Calculated properties

| Crystal | Space group | Case | Theory | Remark | Result |
|---|---|---|---|---|---|
| Ca2Pd3AgIn4 | P-4m2, No. 115 | - | optB88-vdW | doubtful | density of states within about 0.2 eV of the Fermi energy 0.469 states/eV per atom |
| NbMoB | Cmcm, No. 63 | - | r2SCAN meta-GGA | - | density of states within about 0.2 eV of the Fermi energy 0.379 states/eV per atom |
| Sc4O | Cmce, No. 64 | - | WC | - | density of states within about 0.2 eV of the Fermi energy 1.678 states/eV per atom |
| HfZrN2 | P-6m2, No. 187 | - | HSE06 hybrid DFT | - | density of states within about 0.2 eV of the Fermi energy 0.215 states/eV per atom |
| VTe2 (vanadium ditelluride) | R3m, No. 160 | external pressure of 0.5 GPa | r2SCAN+D3(BJ) | - | density of states within about 0.2 eV of the Fermi energy 0.255 states/eV per atom; average Fermi velocity 1.922 10⁵ m/s; spin polarization near the Fermi level 63.45 %; highest spin magnetic moment among all atomic sites 1.190 μ_B |
| Ti2PtAl3 | Cmmm, No. 65 | shear strain of +1.5% between the [100] and [010] directions | optB88-vdW | - | density of states within about 0.2 eV of the Fermi energy 0.674 states/eV per atom |
| TiTaMoIr | F-43m, No. 216 | - | r2SCAN+SOC | - | density of states within about 0.2 eV of the Fermi energy 0.246 states/eV per atom |
| WAl | I41/amd, No. 141 | - | DFT (PBEsol) | - | density of states within about 0.2 eV of the Fermi energy 0.451 states/eV per atom |
| Ni2AuBi | F-43m, No. 216 | - | DFT-LDA | - | density of states within about 0.2 eV of the Fermi energy 0.763 states/eV per atom; average Fermi velocity 3.941 10⁵ m/s |
| La2ScAg | I4/mmm, No. 139 | keeping the La2YAg lattice | r2SCAN meta-GGA | - | density of states within about 0.2 eV of the Fermi energy 1.216 states/eV per atom |
| Nb4ReMo | Cmmm, No. 65 | external pressure of 4.5 GPa | r2SCAN meta-GGA | - | density of states within about 0.2 eV of the Fermi energy 0.550 states/eV per atom |
| Fe2CoNi5 | Pmmm, No. 47 | - | DFT-LDA | - | density of states within about 0.2 eV of the Fermi energy 0.697 states/eV per atom; spin polarization near the Fermi level -53.82 %; highest spin magnetic moment among all atomic sites 2.659 μ_B |
| La4Pb2O | I4/mmm, No. 139 | -3.6% uniaxial deformation along [100] | vdW-DF-cx | - | density of states within about 0.2 eV of the Fermi energy 1.135 states/eV per atom |
| VReS4 | Cm | at 4 GPa | r2SCAN+D3(BJ) | - | density of states within about 0.2 eV of the Fermi energy 0.355 states/eV per atom |
| Ni3S4 (trinickel tetrasulfide) | C2/m, No. 12 | - | DFT (PBEsol) | - | density of states within about 0.2 eV of the Fermi energy 0.569 states/eV per atom |
| IrCu5 | R32, No. 155 | (10-10)-plane biaxial strain: -2.25% | HSE06 hybrid DFT | - | density of states within about 0.2 eV of the Fermi energy 0.287 states/eV per atom; E_strain 8.845 meV per atom; avg. in-plane stress (+ = tension) -4.792 GPa |
| A15 trichromium silicide | - | +3% biaxial strain in (001), no Poisson relaxation | SCAN | - | density of states within about 0.2 eV of the Fermi energy 0.687 states/eV per atom; E_strain 37.44 meV per atom; avg. in-plane stress (+ = tension) 17.12 GPa |
| CrPd2Ag | P4/mmm | at 16 GPa | DFT-LDA | - | density of states within about 0.2 eV of the Fermi energy 0.760 states/eV per atom; average Fermi velocity 3.033 10⁵ m/s; spin polarization near the Fermi level 82.73 %; highest spin magnetic moment among all atomic sites 3.109 μ_B |
| Cr2PdTe6 | P-31m, No. 162 | external pressure of 2 GPa | PBEsol+SOC | - | density of states within about 0.2 eV of the Fermi energy 0.436 states/eV per atom; highest spin magnetic moment among all atomic sites 2.618 μ_B; maximum magnitude of the site-projected orbital moment 0.014 μ_B |
| Au2Ag3 | R-3m, No. 166 | - | vdW-DF-cx | - | density of states within about 0.2 eV of the Fermi energy 0.262 states/eV per atom |
| L11 PtCu | R-3m | +0.8% biaxial strain in the (10-10) plane | DFT-LDA | - | density of states within about 0.2 eV of the Fermi energy 0.398 states/eV per atom; average Fermi velocity 7.860 10⁵ m/s; E_strain 1.951 meV per atom; avg. in-plane stress (+ = tension) 2.963 GPa |
| Mo2Co3Ag2 | R3m, No. 160 | - | DFT (PBEsol) | - | density of states within about 0.2 eV of the Fermi energy 1.072 states/eV per atom; spin polarization near the Fermi level -26.27 %; highest spin magnetic moment among all atomic sites 1.765 μ_B |
| Ta2TiMoSi4 | Pmm2, No. 25 | uniaxial strain ∥ [010]: +1%, transverse dimensions constant | DFT (PBEsol) | - | density of states within about 0.2 eV of the Fermi energy 0.438 states/eV per atom; E_strain 1.521 meV per atom; uniaxial stress (+ tensile, − compressive) 3.457 GPa |
| CuAuNiSn2 | P3m1, No. 156 | keeping the CuAuAgSn2 lattice | HISS | - | density of states within about 0.2 eV of the Fermi energy 0.290 states/eV per atom |
| Co2AuSn | P4/mmm | +2% biaxial strain in the (100) plane | LDA (VWN) | - | density of states within about 0.2 eV of the Fermi energy 0.973 states/eV per atom; average Fermi velocity 1.755 10⁵ m/s; spin polarization near the Fermi level -68.80 %; highest spin magnetic moment among all atomic sites 0.660 μ_B |
| Y4ZrN5 | I4/m | - | DFT (PBEsol) | - | density of states within about 0.2 eV of the Fermi energy 0.143 states/eV per atom; Voigt–Reuss–Hill shear modulus 140.8 GPa; E_Hill 338.8 GPa; C11 387.1 GPa; C12 95.61 GPa; C13 87.20 GPa |
| Na5CuN2 | I4/mmm, No. 139 | external pressure of 6 GPa | vdW-DF-C09 | - | density of states within about 0.2 eV of the Fermi energy 0.337 states/eV per atom |
| Ti2S3Te | P3m1 | at 2 GPa | LDA (VWN) | - | density of states within about 0.2 eV of the Fermi energy 0.356 states/eV per atom |
| CePt2Zn3 | P6/mmm, No. 191 | - | PBEsol+SOC | - | density of states within about 0.2 eV of the Fermi energy 1.457 states/eV per atom; highest spin magnetic moment among all atomic sites 0.238 μ_B; maximum magnitude of the site-projected orbital moment 0.121 μ_B |
| CaLaZn | I4mm, No. 107 | +0.8% uniaxial deformation along [100] | vdW-DF-C09 | - | density of states within about 0.2 eV of the Fermi energy 0.785 states/eV per atom; average Fermi velocity 3.100 10⁵ m/s; E_strain 0.349 meV per atom; uniaxial stress (+ tensile, − compressive) 0.382 GPa |
| Ba2CaRuO6 | I4/m | - | DFT (PBEsol) | not the ground state | density of states within about 0.2 eV of the Fermi energy 0.531 states/eV per atom; spin polarization near the Fermi level 80.37 %; highest spin magnetic moment among all atomic sites 1.176 μ_B |
| Ru (ruthenium metal) | - | - | SCAN+rVV10 | - | density of states within about 0.2 eV of the Fermi energy 0.734 states/eV per atom; average Fermi velocity 6.971 10⁵ m/s |